Calculated properties

Q: What does HSEsol give for the (010) surface of Zn3S2Te in Imm2 (11.9 Å film)?
A: The conduction band minimum below the vacuum level is 3.4 eV.

Q: What does DFT-PBEsol give for a neutral Hf vacancy (site 3 of 3) in a sheet of Hf2SSe3 (36-atom cell) (remark: doubtful: the moment doesn't fit the electron count, so bands are partly filled on this k-mesh)?
A: The calculated widest gap in the density of states around E_F is 0.508 eV and the calculated energy gap between occupied and unoccupied states is 0.000 eV.

Task: estimate the PET-OMat-S (machine-learned potential) result for Au1 Pt1 Sc1 in I4mm.
Answer: modulus of rigidity (Hill average) 36.61 GPa, Hill-averaged Young's modulus 100.1 GPa, elastic stiffness c11 146.9 GPa, elastic stiffness c12 127.1 GPa, elastic stiffness c13 98.77 GPa and elastic stiffness c33 191.6 GPa

Task: estimate the BLYP result for a slab model of the (110) surface of Al5 Co2 Ir2 Ni1 (about 8 Å thick ({101} on the underlying tetragonal axes), with Pt for the outermost Al).
Answer: net magnetization 0.1 Bohr magnetons per atom

Task: estimate the SCAN result for Mg5 S1 Te4 in I-4m2.
Answer: electron effective mass 0.25 m₀

Task: estimate the PBEsol+DMFT result for Nb1 Sn1 Ta1 Te6 in Cm.
Answer: largest screened d-shell local moment in the paramagnetic phase 0.177 Bohr magnetons, maximum short-time (τ = 0) d-shell moment 1.758 Bohr magnetons and QP mass enhancement 1.057

Task: estimate the DFT-PBEsol result for a slab model of the (001) surface of Al1 Ga1 Sc1 (about 8 Å thick (on the ordered crystal's own axes), with In for the outermost Ga).
Answer: workfunction 3.7 eV

Task: estimate the hybrid DFT (HSE06) result for the (001) surface of Ta4SiSe8 in F-43m (10.3 Å film) (remark: doubtful: it includes the strain energy of another functional's geometry).
Answer: surface energy per unit area 0.1 J m-2

Task: estimate the rVV10 result for a 2D sheet of As1 P1 in P2/m (1 layer).
Answer: mean nearest-neighbour distance 2.335 Å, thickness d from the bottommost to the topmost atom 1.461 Å, lattice parameter a 3.485 Å and b-axis lattice constant 6.014 Å

Task: estimate the r²SCAN+SOC result for a Ti_{Zr} center in Ge2 Ta1 V2 Zr1 in P4mm (1 in 4).
Answer: average DOS within approximately ±0.4 eV of the Fermi level 0.450 states/eV per atom

Q: What does HSE06+D3(BJ) give for a 2D sheet of Cr1 S6 Ta2 in C2/m (1 layer) (remark: doubtful: it includes the strain energy of another functional's geometry)?
A: The enthalpy of formation is -1.0 eV/atom.

Q: What does r²SCAN+D3(BJ) give for a neutral O_{i} center in Rh3 Ta2 in Fdd2 (30-atom cell)?
A: The average DOS within approximately ±0.4 eV of the Fermi level is 0.579 states/eV per atom.